crystal; symmetry; case; method; remark; final-state contribution to the O 1s core-level shift relative to the perfect crystal [eV]
alpha-quartz germanium oxide; #152; vacant oxygen site paired with a vacant oxygen site, charge +2, atom: O with 3 Ge at 1.88 to 1.92 Å, 1.9 Å from the defect; r2SCAN ΔSCF; such values missed their lab check; -0.30